DFT results

[HSE06+D3] alpha-oxygen in C2/m, initialized in the C2/m phase: largest spin moment on one atom = 0.831 μB